RPBE run on Sc at the Σ19 (116)[1-10] symmetric tilt grain boundary in bcc Mo, one solute atom per 0.61 nm² (remark: the same calculation in r2SCAN missed its lab check) finished: ΔE_seg for the most stable segregation site, bulk Mo substitutional reference (negative = attractive) = -1.27 eV